DFT results

When WSTe (P1) is calculated with HSE06+D3(BJ) (remark: doubtful: it includes the strain energy of another functional's geometry), the energy relative to the R3m order with 40% unlike pairs is -20.27 meV/atom.